| Crystal | Symmetry | System | Theory | Remark | Highest-frequency Γ mode without LO–TO splitting [cm-1] |
|---|---|---|---|---|---|
| AlInGa2As3Sb | Amm2 | +4.5% biaxial strain in the (001) plane, other dimensions held | DFT-PBEsol | without LO-TO splitting | 282 |
| tetragonal LiSr₂AsO | P4/mmm | - | SevenNet-0+D3(BJ) (machine-learned potential) | without LO-TO splitting | 343 |
| cubic Pt₂AgSn | Fm3̄m | - | DFT-PBEsol | without LO-TO splitting | 160 |
| monoclinic ordered GaP₀.₆As₀.₄ | Cm | P = 3 GPa | DFT (r2SCAN) | without LO-TO splitting | 390 |